Computed values

HSE06 gives a CaHfIr(100) slab (#129) (9.0 Å thick film) a calculated VBM–CBM gap of 0.00 eV. r2SCAN predicts that a neutral N monovacancy (next to 1 Al and 3 Ga) in InGa$_{6}$AlN$_{8}$ (#216) (supercell of 32 atoms) has an average outward breathing displacement of the defect's nearest neighbours of 0.003 Å and a largest displacement magnitude among host-lattice atoms of 0.155 Å. PBEsol gives Nb5Ge (Cmmm) a DOS near E$_{F}$ (about ±0.4 eV) of 0.862 states/eV per atom. vdW-DF-cx predicts that Tl2MnBr6 (Fm-3m) has a magnetic moment of 0.33 μB/atom. HSE06 predicts that a La$_{2}$OSe$_{2}$(100) slab (#36) (4.2 Å thick film) has a specific surface energy of 0.52 J m-2. r2SCAN gives the (101) surface of SrGaAlSe4 (P4/nbm) (12.0 Å film) a calculated VBM–CBM gap of 2.32 eV. r2SCAN+SOC gives Pb substituting for In (next to 3 Cu, 3 In and 8 Ni) in Ni5Cu3In4 (P3m1) (1 in 12) a DOS near E$_{F}$ (about ±0.4 eV) of 0.544 states/eV per atom. WC gives PdNi$_{2}$Si$_{2}$ (#127) (remark: doubtful: it includes the strain energy of another functional's geometry) a ΔH$_{f}$ of -0.57 eV per atom.